First-principles data

Q: What does r2SCAN give for Al on Si's site next to interstitial K in alpha-quartz SiO2 (P3221) (in its lowest form at each charge) (remark: depends on the cell's size; not checked against measurements)?
A: The lowest principal value of the force dipole tensor at defect charge q = 0 (positive when it dilates the crystal) is 7.1 eV, the median of the three elastic dipole tensor eigenvalues for the defect with charge 0 (positive when the crystal tends to expand) is 8.7 eV and the largest principal value of the elastic dipole tensor in charge state 0 (positive for lattice expansion) is 15.1 eV.

Q: What does HSE06 give for interstitial Au in hexagonal La2O3 (P-3m1) (in the lowest form on its migration path) (remark: a rival form or path lies close; not checked against measurements)?
A: The lowest eigenvalue of the elastic dipole tensor in charge state +1, with the Fermi level at the VBM (positive for lattice expansion) is 13.6 eV, the second-largest principal value of the elastic dipole tensor Pij at q = +1 with the Fermi level at the valence band edge (positive sign for expansion) is 15.3 eV and the elastic dipole tensor, max. principal value (q = +1, EF at VBM, > 0 for expansion) is 31.6 eV.

Task: estimate the DD-r²SCAN result for the iron–chlorine complex (Fe_{Ga}–Cl_{O}) in monoclinic gallium(III) oxide (most stable geometry for each charge state) (remark: the supercell may bias an open shell's anisotropy; not checked against measurements).
Answer: lowest eigenvalue of the elastic dipole tensor in charge state +1, with the Fermi level at the VBM (positive for lattice expansion) 11.5 eV, second-largest principal value of the elastic dipole tensor Pij at q = +1 with the Fermi level at the valence band edge (positive sign for expansion) 13.4 eV and elastic dipole tensor, max. principal value (q = +1, EF at VBM, > 0 for expansion) 18.5 eV

Q: What does r2SCAN give for the indium–vacancy pair (Vac_{Ge}–In_{Ge}) in germanium (Ge) (most stable geometry for each charge state)?
A: The lowest principal value of the force dipole tensor at defect charge q = 0 (positive when it dilates the crystal) is -15.2 eV, the median of the three elastic dipole tensor eigenvalues for the defect with charge 0 (positive when the crystal tends to expand) is -5.8 eV and the largest principal value of the elastic dipole tensor in charge state 0 (positive for lattice expansion) is -0.6 eV.

Q: What does r2SCAN give for the vacancy–cadmium complex (Vac_{Ga}–Cd_{Ga}) in gallium(III) phosphide (GaP) (most stable geometry for each charge state) (remark: the pair may not be bound; not checked against measurements)?
A: The lowest eigenvalue of the elastic dipole tensor in charge state -3, with the Fermi level at the VBM (positive for lattice expansion) is -9.1 eV, the second-largest principal value of the elastic dipole tensor Pij at q = -3 with the Fermi level at the valence band edge (positive sign for expansion) is 1.0 eV and the elastic dipole tensor, max. principal value (q = -3, EF at VBM, > 0 for expansion) is 1.4 eV.

Q: What does RPBE give for the aluminum–vacancy pair (Vac_{Pt}–Al_{Pt}) in platinum (Pt) (lowest-energy state along the hop path) (remark: the same calculation in PBEsol missed its lab check)?
A: The lowest eigenvalue of the elastic dipole tensor (positive for lattice expansion) is -13.1 eV, the median of the three elastic dipole tensor eigenvalues (positive when the crystal tends to expand) is -12.7 eV and the largest principal value of the elastic dipole tensor (positive for lattice expansion) is -12.7 eV.

Q: What does HSE06 give for N on O's site next to W on Hf's site in HfZrO4 (Pc) (an ordered alloy, in its lowest form at each charge) (remark: not checked against measurements)?
A: The lowest eigenvalue of the elastic dipole tensor in charge state +1, with the Fermi level at the VBM (positive for lattice expansion) is -7.6 eV, the second-largest principal value of the elastic dipole tensor Pij at q = +1 with the Fermi level at the valence band edge (positive sign for expansion) is -5.0 eV and the elastic dipole tensor, max. principal value (q = +1, EF at VBM, > 0 for expansion) is 1.0 eV.

Q: What does HSE06 give for the scandium–boron complex (Sc_{Al}–B_{Al}) in aluminum nitride (AlN) (most stable geometry for each charge state) (remark: not checked against measurements)?
A: The lowest eigenvalue of the elastic dipole tensor in charge state +1, with the Fermi level at the VBM (positive for lattice expansion) is -3.4 eV, the second-largest principal value of the elastic dipole tensor Pij at q = +1 with the Fermi level at the valence band edge (positive sign for expansion) is 3.8 eV and the elastic dipole tensor, max. principal value (q = +1, EF at VBM, > 0 for expansion) is 9.5 eV.

Task: estimate the r2SCAN result for the magnesium–lithium complex (Mg_{Ga}–Li_{Ga}) in gallium(III) nitride (GaN) (most stable geometry for each charge state) (remark: the pair may not be bound; not checked against measurements).
Answer: lowest eigenvalue of the elastic dipole tensor in charge state -2, with the Fermi level at the VBM (positive for lattice expansion) 4.7 eV, second-largest principal value of the elastic dipole tensor Pij at q = -2 with the Fermi level at the valence band edge (positive sign for expansion) 6.3 eV and elastic dipole tensor, max. principal value (q = -2, EF at VBM, > 0 for expansion) 7.3 eV

Task: estimate the r2SCAN result for Zn on Si's site next to interstitial F in diamond cubic Si (Fd-3m) (in its lowest form at each charge) (remark: the spin is unsure).
Answer: lowest eigenvalue of the elastic dipole tensor in charge state +1, with the Fermi level at the VBM (positive for lattice expansion) 5.0 eV, second-largest principal value of the elastic dipole tensor Pij at q = +1 with the Fermi level at the valence band edge (positive sign for expansion) 5.0 eV and elastic dipole tensor, max. principal value (q = +1, EF at VBM, > 0 for expansion) 18.2 eV

Q: What does DD-r²SCAN give for a vacancy of Si next to interstitial H in 4H-SiC (P63mc) (in its lowest form at each charge) (remark: the spin is unsure; not checked against measurements)?
A: The lowest eigenvalue of the elastic dipole tensor in charge state -1, with the Fermi level at the VBM (positive for lattice expansion) is 1.7 eV, the second-largest principal value of the elastic dipole tensor Pij at q = -1 with the Fermi level at the valence band edge (positive sign for expansion) is 1.7 eV and the elastic dipole tensor, max. principal value (q = -1, EF at VBM, > 0 for expansion) is 9.8 eV.

Task: estimate the HSE06 result for the silicon–hafnium complex (Si_{Al}–Hf_{Al}) in α-aluminum oxide (most stable geometry for each charge state) (remark: not checked against measurements).
Answer: lowest principal value of the force dipole tensor at defect charge q = 0 (positive when it dilates the crystal) 22.7 eV, median of the three elastic dipole tensor eigenvalues for the defect with charge 0 (positive when the crystal tends to expand) 28.9 eV and largest principal value of the elastic dipole tensor in charge state 0 (positive for lattice expansion) 28.9 eV

Q: What does r2SCAN give for Ga on In's site next to N on O's site in bixbyite In2O3 (Ia-3) (in its lowest form at each charge) (remark: not checked against measurements)?
A: The lowest eigenvalue of the elastic dipole tensor in charge state +1, with the Fermi level at the VBM (positive for lattice expansion) is -12.6 eV, the second-largest principal value of the elastic dipole tensor Pij at q = +1 with the Fermi level at the valence band edge (positive sign for expansion) is -4.3 eV and the elastic dipole tensor, max. principal value (q = +1, EF at VBM, > 0 for expansion) is 3.3 eV.

Q: What does r2SCAN give for the vacancy–gallium complex (Vac_{O}–Ga_{Mg}) in magnesia (MgO) (most stable geometry for each charge state) (remark: not checked against measurements)?
A: The lowest eigenvalue of the elastic dipole tensor in charge state +1, with the Fermi level at the VBM (positive for lattice expansion) is -0.9 eV, the second-largest principal value of the elastic dipole tensor Pij at q = +1 with the Fermi level at the valence band edge (positive sign for expansion) is 2.7 eV and the elastic dipole tensor, max. principal value (q = +1, EF at VBM, > 0 for expansion) is 2.7 eV.

Task: estimate the r2SCAN result for the silicon–calcium complex (Si_{Y}–Ca_{Y}) in cubic yttria (Ia-3, no. 206) (most stable geometry for each charge state) (remark: the pair may not be bound; not checked against measurements).
Answer: lowest eigenvalue of the elastic dipole tensor in charge state -2, with the Fermi level at the VBM (positive for lattice expansion) -3.2 eV, second-largest principal value of the elastic dipole tensor Pij at q = -2 with the Fermi level at the valence band edge (positive sign for expansion) -1.3 eV and elastic dipole tensor, max. principal value (q = -2, EF at VBM, > 0 for expansion) 14.0 eV

Task: estimate the HSE06 result for Al on Zr's site next to Cl on O's site in monoclinic ZrO2 (P21/c) (in its lowest form at each charge) (remark: not checked against measurements).
Answer: lowest principal value of the force dipole tensor at defect charge q = 0 (positive when it dilates the crystal) -5.1 eV, median of the three elastic dipole tensor eigenvalues for the defect with charge 0 (positive when the crystal tends to expand) 6.5 eV and largest principal value of the elastic dipole tensor in charge state 0 (positive for lattice expansion) 14.7 eV

Task: estimate the PBEsol result for the nitrogen–vacancy centre (Vac_{C}–N_{C}) in diamond (carbon) (lowest-energy state along the hop path) (remark: a rival form or path lies close; the same calculation in r2SCAN missed its lab check).
Answer: lowest eigenvalue of the elastic dipole tensor in charge state -1, with the Fermi level at the VBM (positive for lattice expansion) -4.3 eV, second-largest principal value of the elastic dipole tensor Pij at q = -1 with the Fermi level at the valence band edge (positive sign for expansion) -4.3 eV and elastic dipole tensor, max. principal value (q = -1, EF at VBM, > 0 for expansion) 7.4 eV

Q: What does HSE06 give for the scandium–fluorine complex (Sc_{Hf}–F_{O}) in hafnia (HfO2) (Pca21, no. 29) (most stable geometry for each charge state) (remark: not checked against measurements)?
A: The lowest principal value of the force dipole tensor at defect charge q = 0 (positive when it dilates the crystal) is -1.9 eV, the median of the three elastic dipole tensor eigenvalues for the defect with charge 0 (positive when the crystal tends to expand) is 1.1 eV and the largest principal value of the elastic dipole tensor in charge state 0 (positive for lattice expansion) is 2.5 eV.

Task: estimate the PBEsol result for an antimony interstitial defect (Sb_{i}) in hafnon (hafnium orthosilicate) (lowest-energy state along the hop path) (remark: a rival form or path lies close; not checked against measurements).
Answer: lowest eigenvalue of the elastic dipole tensor in charge state +3, with the Fermi level at the VBM (positive for lattice expansion) 22.5 eV, second-largest principal value of the elastic dipole tensor Pij at q = +3 with the Fermi level at the valence band edge (positive sign for expansion) 33.2 eV and elastic dipole tensor, max. principal value (q = +3, EF at VBM, > 0 for expansion) 42.1 eV

Task: estimate the HSE06 result for the hydrogen–nitrogen complex (H_{i}–N_{Se}) in zinc(II) selenide (ZnSe) (most stable geometry for each charge state) (remark: not checked against measurements).
Answer: lowest principal value of the force dipole tensor at defect charge q = 0 (positive when it dilates the crystal) -6.3 eV, median of the three elastic dipole tensor eigenvalues for the defect with charge 0 (positive when the crystal tends to expand) -6.3 eV and largest principal value of the elastic dipole tensor in charge state 0 (positive for lattice expansion) -0.3 eV

Task: estimate the HSE06 result for a substitutional scandium impurity at the germanium site (Sc_{Ge}) in tetragonal germania (most stable geometry for each charge state) (remark: the supercell may bias an open shell's anisotropy; not checked against measurements).
Answer: lowest principal value of the force dipole tensor at defect charge q = 0 (positive when it dilates the crystal) 13.1 eV, median of the three elastic dipole tensor eigenvalues for the defect with charge 0 (positive when the crystal tends to expand) 14.8 eV and largest principal value of the elastic dipole tensor in charge state 0 (positive for lattice expansion) 19.9 eV

Q: What does r2SCAN give for a carbon interstitial defect (C_{i}) in gallium(III) arsenide (GaAs) (most stable geometry for each charge state) (remark: the spin is unsure)?
A: The lowest principal value of the force dipole tensor at defect charge q = 0 (positive when it dilates the crystal) is -0.4 eV, the median of the three elastic dipole tensor eigenvalues for the defect with charge 0 (positive when the crystal tends to expand) is 7.4 eV and the largest principal value of the elastic dipole tensor in charge state 0 (positive for lattice expansion) is 12.5 eV.

Task: estimate the DD-r²SCAN result for Ag on Zn's site next to a vacancy of S in zinc-blende ZnS (F-43m) (in its lowest form at each charge) (remark: not checked against measurements).
Answer: lowest eigenvalue of the elastic dipole tensor in charge state +1, with the Fermi level at the VBM (positive for lattice expansion) 7.3 eV, second-largest principal value of the elastic dipole tensor Pij at q = +1 with the Fermi level at the valence band edge (positive sign for expansion) 12.1 eV and elastic dipole tensor, max. principal value (q = +1, EF at VBM, > 0 for expansion) 12.1 eV

Task: estimate the HSE06 result for the nitrogen–nitrogen complex (N_{O}–N_{O}) in bixbyite scandia (most stable geometry for each charge state) (remark: the supercell may bias an open shell's anisotropy; not checked against measurements).
Answer: lowest eigenvalue of the elastic dipole tensor in charge state +2, with the Fermi level at the VBM (positive for lattice expansion) 1.2 eV, second-largest principal value of the elastic dipole tensor Pij at q = +2 with the Fermi level at the valence band edge (positive sign for expansion) 8.2 eV and elastic dipole tensor, max. principal value (q = +2, EF at VBM, > 0 for expansion) 13.1 eV